Simulation summary

According to HSE06, Cu2ScInS4 (P2221) has a formation energy of -0.98 eV per atom.
At the r2SCAN-L level, Zn<sub>3</sub>CdHfO<sub>6</sub> (R3m, No. 160) (remark: doubtful: it includes the strain energy of another functional's geometry) shows a formation energy of -1.77 eV per atom.